DFT results

Li3Cd(110) in Fm-3m, 4.7 Å film
functional: DFT-PBEsol
calculated bandgap energy: 0.00 eV

InGa3PAs3 in Pm
functional: DFT-PBEsol
calculated bandgap energy: 0.33 eV

WTiC2(10-10) in R-3m, 5.2 Å film
functional: DFT (LDA)
calculated bandgap energy: 0.00 eV

nickel diantimonide(100) in Pnnm, 7.8 Å film
functional: DFT (LDA)
calculated bandgap energy: 0.00 eV

germanium nitride in I-43d
functional: r2SCAN+rVV10
calculated bandgap energy: 2.44 eV

orthorhombic zinc germanium nitride(100) in Pna2_1, 8.3 Å film
functional: HSE06@PBE
calculated bandgap energy: 2.20 eV
experiment: bulk ZnGeN2 (Pna21): band gap = 3.2 eV

PdPtF6(11-20) in R-3, 13.2 Å film
functional: DFT-PBE
remark: doubtful: the gap is so narrow that the bands may be crossed or inverted
calculated bandgap energy: 0.02 eV

SnGe3(001) in C2/m, 21.5 Å film, hydrogen-capped
functional: DFT (r2SCAN)
calculated bandgap energy: 0.00 eV